Within r²SCAN, the (101) Al2IrO6 surface (space group No. 58) is found to have a surface energy of 0.83 J/m2. the (30-4) Cd5OS4 surface (space group No. 4) was studied in r2SCAN+rVV10, where its surface energy equals 0.60 J/m2. the (100) CoGa2 surface (space group No. 123) (no spin) was studied in r2SCAN+rVV10, where its surface energy equals 1.50 J/m2. Within r²SCAN, the (110) surface of Fe13Ge2 (space group P-1) is found to have a surface energy of 2.12 J/m2. the (0001) Ba3Sb2O8 surface (space group No. 166) was studied in r²SCAN, where its surface energy equals 0.67 J/m2. the (110) NbRh surface (space group No. 123) was studied in r²SCAN, where its surface energy equals 2.62 J/m2. The (103) surface of CON6 (space group Pnma) was studied in r2SCAN+rVV10, where its surface energy equals 0.14 J/m2. The (01-12) surface of MnCo3Si4 (space group R3) was studied in r²SCAN, where its surface energy equals 1.92 J/m2. Within r²SCAN, the (001) CaWO4 surface (space group No. 88) is found to have a surface energy of 0.58 J/m2. Within r²SCAN, the (10-1) Hf3SnO8 surface (space group No. 3) is found to have a surface energy of 2.16 J/m2. the (001) Y3Ni3Ga8 surface (space group No. 71) (no spin) was studied in r²SCAN, where its surface energy equals 1.26 J/m2. the (20-21) CeCuIn surface (space group No. 189) was studied in r²SCAN, where its surface energy equals 1.06 J/m2. the (100) Sn5Se6 surface (space group No. 12) was studied in r2SCAN+rVV10, where its surface energy equals 0.34 J/m2. Within r²SCAN, the (0001) Sr2ZnSn3 surface (space group No. 194) is found to have a surface energy of 0.78 J/m2. the (221) Ni3Si surface (space group No. 221) (no spin) was studied in r²SCAN, where its surface energy equals 2.42 J/m2. Within r2SCAN+rVV10, the (100) Rb5TlSe4 surface (space group No. 59) is found to have a surface energy of 0.29 J/m2. The (111) surface of CrReOF5·4H2O (space group P21) was studied in r2SCAN+U+rVV10 (remark: may be polar), where its surface energy equals 0.54 J/m2. Within r²SCAN, the (114) scheelite-type SrMoO4 surface (space group No. 88) is found to have a surface energy of 0.63 J/m2. Within r²SCAN, the (150) FeSiB surface (space group No. 63) is found to have a surface energy of 0.86 J/m2. Within r²SCAN, the (10-12) MoRu7 surface (space group No. 187) is found to have a surface energy of 3.17 J/m2. Within r²SCAN, the (010) SrReO4 surface (space group No. 60) is found to have a surface energy of 0.53 J/m2. Within r²SCAN, the (211) V8Co surface (space group No. 139) is found to have a surface energy of 2.88 J/m2. the (31-1) Mn5O8 surface (space group No. 12) was studied in r2SCAN+U, where its surface energy equals 0.96 J/m2. the (11-20) TaAu2 surface (space group No. 191) was studied in r²SCAN, where its surface energy equals 1.87 J/m2.